Calculated properties

We ran PBE on rutile SnO2 (P42/mnm) (-1.5% uniaxial strain along [001]) and found that its hole conductivity effective mass (directional harmonic mean) is 1.464 mₑ, its strain energy is 2.713 meV atom⁻¹ and its uniaxial stress (tension positive) is -4.543 GPa.